Task: estimate the DFT (r2SCAN) result for the (010) surface of AlB3N2P2 [Cm, No. 8] (6.1 Å film).
Answer: surface energy 0.64 J/m2

Q: What does MACE-MPA-0 (machine-learned potential) give for the (100) surface of SnNiTi2 [Ama2, No. 40] (4.6 Å film)?
A: The surface energy is 1.25 J/m2.